Simulation summary

Calculations on NbFe2 in I4/mmm with optB88-vdW yield an E_f of -0.04 eV/atom. When NbFe2 (P63/mmc) is measured, the formation enthalpy is -11.1 kcal/mol (298 K).
With GGA-PBEsol, we obtain for CdZn3S2Se2 in Amm2 an E_f of -0.69 eV/atom.
With LDA, we obtain for RePt3 in I4/mmm an E_f of -0.07 eV/atom.
Calculations on HfMoGe4 in C2/m with r²SCAN yield an E_f of -0.18 eV/atom.
Calculations on Ga4SeS5 in Cm with MACE-MPA-0+D3(BJ) (machine-learned potential) yield an E_f of -0.69 eV/atom.
Calculations on SrHfPd2Al in I-4m2 with MS1 yield an E_f of -0.63 eV/atom.
Calculations on Cd4ZnTe5 in R3m with PET-MAD-S 1.6+D3(BJ) (machine-learned potential) yield an E_f of -0.54 eV/atom.
Calculations on ZrAlC2 in P4/mmm with RPA@r2SCAN yield an E_f of -0.09 eV/atom.
With r²SCAN, we obtain for AlGe2Sb in I-42d an E_f of 0.01 eV/atom.
With LDA, we obtain for Cd8S7O in P3m1 (remark: doubtful: it includes the strain energy of another functional's geometry) an E_f of -0.71 eV/atom.
Calculations on CaWS4 in I41/a with GGA-PBEsol yield an E_f of -0.90 eV/atom.
With HSE, we obtain for Ti2AlSn in I-4m2 an E_f of -0.39 eV/atom.
Calculations on Ba2SrCa in Pmmm with PET-MAD-S 1.6 (machine-learned potential) yield an E_f of 0.02 eV/atom.
Calculations on ScBa2TaO6 in Amm2 with r²SCAN yield an E_f of -3.48 eV/atom.
With r²SCAN, we obtain for ordered Zn0.75Hg0.25Sn2 in Pm-3m an E_f of 0.17 eV/atom.
Calculations on CuAuSb4 in Fdd2 with HSE yield an E_f of 0.03 eV/atom.
With LAK, we obtain for LaAgCdAs2 in P3m1 (remark: doubtful: it includes the strain energy of another functional's geometry) an E_f of -0.78 eV/atom.
With r²SCAN, we obtain for ordered Ga0.6Al0.4Sb in C2 an E_f of -0.25 eV/atom.
With PET-OMat-S (machine-learned potential), we obtain for WPd3In2 in P4/mmm an E_f of -0.20 eV/atom.
Calculations on Ga3C in R-3m with BEEF-vdW yield an E_f of 0.47 eV/atom.
With MACE-MPA-0 (machine-learned potential), we obtain for Ti4C3 in I4/mmm an E_f of -0.80 eV/atom.
Calculations on HfSnSSe3 in P3m1 with rev-vdW-DF2 yield an E_f of -0.90 eV/atom.
Calculations on LiLuPdSn in F-43m with r2SCAN+rVV10 yield an E_f of -0.84 eV/atom.
Calculations on Rh4NiPtAl6 in I4/mmm with LDA yield an E_f of -1.01 eV/atom.